Within r2SCAN meta-GGA, a complex of a Cd atom occupying a Ga lattice site and a Si atom occupying a Ga lattice site (Cd_Ga–Si_Ga) in GaN (gallium nitride) (N↑ − N↓ equivalent to 1 μB at q = +1 and 0 μB at q = 0) (remark: one charge would lose its carrier to a band; depends on the cell's size) is found to have a mass-weighted displacement ΔQ between the charge states (+1/0) of 0.58 amu^½ Å and a largest displacement of an atom between the charge states (+1/0) of 0.02 Å.